r2SCAN meta-GGA run on Y4BiSb3 in Cmmm, at 1 GPa finished: maximum distance from Sb to its first-shell neighbors = 3.104 angstrom, volume change = -1.570 %
DFT-LDA run on Ni₃Co₃Ga₂ in Pmmm, +3.6% biaxial strain parallel to (001) finished: calculated band-gap energy = 0.00 eV
MACE-MPA-0 (machine-learned potential) run on TaCo in Pm-3m (remark: not the ground state) finished: heat of formation = -0.10 eV/atom
SevenNet-0+D3(BJ) (machine-learned potential) run on HfGeN₂O in I4mm finished: C44 = 17.89 GPa, polycrystalline Poisson's ratio ν (Hill average) = 0.382
HSE06 hybrid DFT run on Ir₂Ga₅ in C2/c finished: calculated band-gap energy = 0.00 eV
vdW-DF-cx run on ZrTa₂WC₄ in C2/m finished: average DOS within approximately ±0.2 eV of the Fermi level = 0.377 states/eV per atom
MACE-MPA-0 (machine-learned potential) run on Ta₆FeSb₂ in P-62m finished: heat of formation = -0.03 eV/atom
r²SCAN-L run on B2SbAs in Cm, +3% uniaxial strain along [100] finished: cell volume per atom = 16.3 Å^3/atom